Calculated properties

We ran r²SCAN ΔSCF on r²SCAN+rVV10 geometries on a surface Si atom (bonded to 3 Co and 2 Si, and to Si of the adsorbate; level with the adsorbate-free surface's top heavy atom) beside intact adsorbed SiH2 on pristine CoSi₂(111) terminated by a complete Si–Co–Si triple layer (0.91 nm⁻² coverage) (remark: its lab check passed, but had no case like this) and found that its core-level Si 2p3/2 binding energy (from the Fermi level, calibrated to one measured line) is 98.77 eV, its core-level Si 2p3/2 binding-energy shift (relative to the substrate's own line) is -0.62 eV, its initial-state part of the Si 2p3/2 shift (relative to the substrate's own line) is -0.49 eV and its final-state (screening) part of the Si 2p3/2 shift (relative to the substrate's own line) is -0.13 eV.